{"compound": "PFO* dissociation to PF* + O* at the (110) surface of molybdenum", "method": "r2SCAN+rVV10//rev-vdW-DF2", "remark": "the same calculation in rev-vdW-DF2 missed its lab check", "activation barrier relative to the adsorbed reactant [eV]": 0.48}
{"compound": "bare W(110) surface", "system": "tricarbonyl(trimethylenemethane)ruthenium adsorbed on a full inhibitor layer of butanal (bound by butanal → C4H7O* + ½ H2; 4.0 per nm²), lateral cell area 1.48 nm², under 10 Pa of gas", "method": "transition-state theory on rev-vdW-DF2//r2SCAN+rVV10", "remark": "not checked against measurements; with estimated vibrations", "log10 of the equilibrium fractional coverage by the intact molecule at 250 °C, ignoring reactions": -11.4}
{"compound": "O vacancy at the 180° domain wall on (110) in polar orthorhombic (Pca2₁) HfO2", "system": "with the tetragonal pattern reversed and the polar layers in register, charge +2, defect at (0.25, 0.75, 0.25) of the non-polar parent's cell, 3-fold O site, one defect per 73 Å² of wall, wall moving with oxygen crossing the cation plane", "method": "PBEsol on r2SCAN+rVV10 geometries", "remark": "not checked against measurements; depends on the cell's width", "ΔE‡ for motion of the undefected domain wall, same area of wall [eV]": 0.276}
{"compound": "a-InGaZnO4 obtained at a quenching rate of 3 K ps⁻¹", "system": "O atom (bonded to 2 In, 1 Ga and 1 Zn; 2.99 Å from the defect) at an O vacancy (charge +2; the missing O was bonded to 2 In and 2 Ga; nearest metals Ga at 2.0 Å, Ga at 2.3 Å, In at 2.5 Å, In at 2.5 Å and Ga at 3.0 Å)", "method": "HSE06 on r2SCAN geometries", "remark": "such values missed their lab check; a learned potential made the glass", "¹⁷O quadrupolar coupling constant C_Q [MHz]": -1.33}
{"compound": "amorphous In-Zn oxide (In:Zn = 1:5)", "system": "Zn atom (with a share of the trapped electrons; neighbours O at 1.95, 1.97 and 1.99 Å; nearest metal Zn at 2.63 Å; 2.49 Å from the defect) at interstitial H (charge -1; as a hydroxyl; nearest metals Zn at 2.4 Å, Zn at 2.5 Å, Zn at 2.5 Å, Zn at 2.6 Å and Zn at 2.7 Å)", "method": "HSE06 ΔSCF on r2SCAN geometries", "remark": "not checked against measurements; a learned potential made the glass; metals trap two of the electrons, and in HSE06 such forms are almost never as stable as charge +1; includes a lasting rearrangement of the glass; without the cell's charged background, about 0.2 eV higher per unit of positive charge", "Zn 2p binding energy relative to the average for zinc in the defect-free film [eV]": 0.27}
{"compound": "Zr(NEt2)4 adsorbed on α-cristobalite SiO2(101) with 4.9 single silanols per nm²", "system": "adsorbed without dissociation, 0.61/nm²", "method": "r2SCAN+rVV10", "remark": "this method missed its lab check; at best metastable, as a reacted form is lower in r2SCAN+rVV10", "adsorbate binding energy Eb (more negative = stronger binding) [eV]": -1.22}
{"compound": "the gas-phase dissociative ionization e⁻ + CClBrI2 → CClI2⁺ + Br + 2 e⁻", "method": "ωB97M-V//ωB97X-D3(BJ)", "thermodynamic threshold (T = 0 K) [eV]": 9.80}
{"compound": "gas-phase reaction Zr(N(CH3)2)4 + SiH3NHSiH3 → Zr(N(SiH3)2)(N(CH3)2)3 + HN(CH3)2", "system": "second reactant: a molecular model of an imide bridge; surface modeled: silicon nitride", "method": "transition-state theory with Eckart tunneling on PBE0-D3(BJ)//ωB97X-D3(BJ)", "remark": "not checked against measurements; overstated, as the saddle lies below the reactants", "common logarithm of the high-pressure limiting rate coefficient in cm³ molecule⁻¹ s⁻¹ at 100 °C": -15.1, "common logarithm of the high-pressure limiting rate coefficient in cm³ molecule⁻¹ s⁻¹ at 200 °C": -15.3, "common logarithm of the high-pressure limiting rate coefficient in cm³ molecule⁻¹ s⁻¹ at 300 °C": -15.4, "common logarithm of the high-pressure limiting rate coefficient in cm³ molecule⁻¹ s⁻¹ at 400 °C": -15.4}
{"compound": "gaseous Ge(CF3)", "system": "name: (trifluoromethyl)germanium", "method": "ωB97X-D3(BJ)", "Ge–C interatomic distance [Å]": 2.057}
{"compound": "Si(100)-(2×1), with one H on each dimer atom", "system": "band of the Si-H stretch of SiH bonded to three Si (one mode per cell) at the reacting site before the step Si-H* + BCl3 → Si-BCl2* + HCl, 1.2 nm² cell", "method": "r2SCAN+rVV10", "remark": "not checked against measurements; this method's intensities are noisy on Si and Ge, and weak ones by twofold or more", "IIR per cell (E ⊥ surface) [km/mol]": 17}
{"compound": "gas-phase reaction GeHI3 → GeI3 + H", "method": "a collision-limit estimate on CCSD(T)//PBE0-D3(BJ)", "remark": "not checked against measurements", "maximum possible log10 k∞ at 200 °C, k∞ in s⁻¹": -16.2, "maximum possible log10 k∞ at 300 °C, k∞ in s⁻¹": -10.4, "maximum possible log10 k∞ at 400 °C, k∞ in s⁻¹": -6.4}
{"compound": "clean NiSi(010) surface (indexed in Pnma with b as the shortest axis)", "system": "C atom (bonded to O, and to Ni of the surface) of intact adsorbed CO, surface coverage 0.89 nm⁻²", "method": "r2SCAN+rVV10", "remark": "the thin slab distorts; the surface is metastable, as it has a lower form", "bond distance R(C–O) [Å]": 1.14, "d(C–Ni_surf) [Å]": 1.79, "height above the topmost non-hydrogen atom of the adsorbate-free surface [Å]": 2.0}
{"compound": "4H-silicon carbide", "system": "gold in an interstitial position, spin magnetic moments of 0 and 1 μB in charge states +1 and 0, respectively, metastable in charge state +1", "method": "HISS", "remark": "one charge is never the lowest (negative U); from an extrapolated curve; such barriers missed their lab check, and real ones can be far lower", "electron capture barrier Eb (classical, CCD, initial charge state q = +1) [eV]": 0.14}
{"compound": "one Hf atom on free-standing monolayer h-BN with a four-atom hole (one B and its three neighbours)", "method": "r2SCAN+rVV10", "remark": "this method missed its lab check", "Eb at the lowest-energy site, relative to the free atom (positive = bound) [eV]": 3.77, "formation energy at the most stable site, referenced to bulk Hf [eV]": 2.92, "energy of the lowest-energy site referenced to the adatom on the pristine sheet [eV]": -2.90}
{"compound": "In-Ga-Zn oxide (amorphous, 3:1:1 metal atomic ratio)", "system": "Ga atom (bonded to 5 O; 3.38 Å from the defect) at interstitial H (charge -1; as a hydroxyl; nearest metals Ga at 2.5 Å, In at 2.7 Å, In at 3.0 Å, In at 3.0 Å and In at 3.3 Å)", "method": "DFT-r2SCAN", "remark": "not checked against measurements; a learned potential made the glass; it may ionize in a larger cell; metals trap two of the electrons, and in HSE06 such forms are almost never as stable as charge +1; includes a lasting rearrangement of the glass; without the cell's charged background, about 0.2 eV higher per unit of positive charge; with the core hole its sign may differ", "initial-state Ga 1s core-level shift (CLS) from the mean Ga binding energy in the defect-free film [eV]": 0.18, "ΔEB(Ga 1s, initial state) with respect to the same site in the defect-free cell [eV]": 0.09}
{"compound": "gas-phase dissociative ionization e⁻ + RhMeF → RhF⁺ + CH3 + 2 e⁻", "method": "ωB97M-V//ωB97X-D3(BJ)", "remark": "not checked against measurements", "thermodynamic threshold (T = 0 K) [eV]": 11.26}
{"compound": "a (111) superlattice of perovskite SrTiO3 and LaScO3", "system": "1 and 1 cation planes in turn, stress-free, space group Pc, pseudocubic axes a ≤ b ≤ c", "method": "r2SCAN+rVV10", "remark": "not checked against measurements", "length of lattice vector a [Å]": 3.962, "length of lattice vector b [Å]": 3.972, "c-axis length [Å]": 3.972, "unit-cell volume per formula unit (V/Z) [Å^3]": 62.52, "mean interoctahedral B–X–B bond angle [°]": 157.7, "max. cell-angle deviation from 90° [°]": 0.2}
{"compound": "gaseous WSF4 in the saturated vapor over solid WSF4", "system": "chain structure, space group Pca21, 8 formula units per primitive cell", "method": "rev-vdW-DF2", "remark": "this method missed its lab check on differences between like compounds; melting and decomposition are ignored; this functional's sublimation energies depend on the pseudopotentials", "mole fraction at T(P_vap = 1 Torr)": 1}
{"compound": "aqueous cleavage of the Si-N bond of Si(SiH3)(NH2)2-NHSiH3 (a cluster model of silicon-rich nitride) by acid hydrolysis with H3O⁺", "system": "with 3 extra explicit water molecules and 1 M etchant, via an associative route other than the lowest route identified", "method": "r2SCAN-D4/SMD//B3LYP-D4", "remark": "this method missed its lab check; ωB97M-V's Si-N barriers are far below those from measured etch rates", "activation free energy at 25 °C (largest rise from the reactants or any earlier minimum) [kJ mol⁻¹]": 60.1}
{"compound": "gaseous CrMe2", "system": "name: dimethylchromium", "method": "ωB97M-V//ωB97X-D3(BJ)", "remark": "not checked against measurements", "adiabatic IE with rearrangement upon ionization [eV]": 6.27, "adiabatic electron affinity (EA_a) [eV]": 0.91, "VDE (anion) [eV]": 1.37}
{"compound": "W-site Cu in amorphous W50Si20N30", "system": "sample mean, one value per site", "method": "RPBE on r2SCAN geometries", "remark": "not checked against measurements; a learned potential made the glass; the glass settled further at some sites", "substitution energy relative to bulk Cu and bulk W [eV]": 0.96}
{"compound": "(101) surface of anatase TiO2, initially clean, following adsorption of 7.8 HBr nm⁻²", "system": "reaction HBr(g) → HBr(surface, split or whole), 1.16 nm² supercell", "method": "rev-vdW-DF2//r2SCAN+rVV10", "remark": "not checked against measurements; a rebuilt layer, which a real surface needn't reach", "mean energy of reaction for building up this coverage from zero [eV]": -0.84, "mean reaction energy between 5.2 nm⁻² and this coverage [eV]": -0.26}
{"compound": "(Zn, W) co-doped layered hexagonal AlN with 25% Zn and 8.33% W on the cation sites, layers held flat", "system": "no applied stress, one SQS realization with cell contents Al32Zn12W4N48", "method": "r2SCAN+rVV10", "remark": "not checked against measurements; a structure wasn't relaxed in its final electronic state; an electronic state is unsure; a structure has almost no gap, so the k-mesh may be too coarse", "total energy relative to the wurtzite structure [meV per formula unit]": 208.0}
{"compound": "ordered Hf0.5Zr0.5O2", "space_group": "Cmmm, orthorhombic", "system": "silicon-for-oxygen substitution, Wyckoff site 4g with 1 Hf and 2 Zr neighbors at an average distance of 2.10 Å", "method": "r2SCAN with HSE06 band edges", "remark": "an unsure finite-size correction; the host's gap may be too narrow", "charge-state transition level (4+/6+) referenced to the VBM [eV]": 2.84, "charge-state transition level (4+/6+) under the CBM [eV]": 2.46}